Calculated properties

According to r2SCAN ΔSCF on r2SCAN+rVV10 geometries, a Cl atom (in Cl2Si; bonded to Si) of reacted SiHCl3 (split into Cl2Si (on Ir), H (on Ir) and Cl (on Ir)) on clean Ir(111) (coverage 0.98 per nm²) (remark: its lab check passed, but had no case like this; other products may be lower) has a BE(Cl 2p3/2) relative to the Fermi edge with single-line experimental calibration of 199.09 eV.
According to HSE06 ΔSCF on r2SCAN+rVV10 geometries, a Cl atom (bonded to Nb; Cl-Nb 2.26 Å) of intact adsorbed NbCl5 on 2×1-reconstructed Si(100) slab with both atoms of every dimer singly H-terminated (coverage 0.85 per nm²) (remark: its lab check passed, but had no case like this; less sure, as electrons probably drifted into a level that the hole pulls down) has a Cl 2p3/2 binding energy (referenced to the vacuum level of the adsorbate-free surface, calibrated to one measured line) of 204.46 eV.
At the PBEsol ΔSCF on r2SCAN+rVV10 geometries level, a Cl atom (in Cl3Hf; bonded to Hf, and to Hf of the surface; accepting an H bond from O) of the adsorbed product of the step O-H* + HfCl4 → O-HfCl3* + HCl on hydroxylated monoclinic HfO₂(001) surface (7.6 bridging OH/nm²) (coverage 0.95 per nm²) (remark: its lab check passed, but had no case like this; the product may have lower forms) shows a Cl 2p3/2 binding energy (referenced to the vacuum level of the adsorbate-free surface, calibrated to one measured line) of 204.17 eV.
According to r2SCAN ΔSCF on r2SCAN+rVV10 geometries, a Cl atom (bonded to Si; Cl-Si 2.18 Å; one of 2 alike) of intact adsorbed SiCl4 on Al₂O₃ (amorphous, 7.2 surface OH per nm²) (coverage 0.90 per nm²) (remark: its lab check passed, but had no case like this; one small patch, and a learned potential made the glass; the surface is metastable, as it has a lower form; a bond of the surface opens) has a Cl 2p3/2 binding energy (referenced to the vacuum level of the adsorbate-free surface, calibrated to one measured line) of 203.97 eV.
According to r2SCAN ΔSCF on r2SCAN+rVV10 geometries, a Cl atom (bonded to Al and 2 Ru of the surface; one of 2 alike) of reacted SiCl4 (split into Cl2Si (on Ru) and 2 × Cl (on Al and Ru)) on clean RuAl(110) slab (coverage 1.00 per nm²) (remark: its lab check passed, but had no case like this; other products may be lower) has a BE(Cl 2p3/2) relative to the Fermi edge with single-line experimental calibration of 198.87 eV.
At the PBEsol ΔSCF on r2SCAN+rVV10 geometries level, a Cl atom (in AlCl2; bonded to Al) of the adsorbed product of the step O-H* + AlCl3 → O-AlCl2* + HCl on SiO₂ (amorphous, 4.1 surface OH per nm²) (coverage 0.69 per nm²) (remark: its lab check passed, but had no case like this; one small patch, and a learned potential made the glass; the surface is metastable, as it has a lower form; the product may have lower forms) shows a Cl 2p3/2 binding energy (referenced to the vacuum level of the adsorbate-free surface, calibrated to one measured line) of 204.71 eV.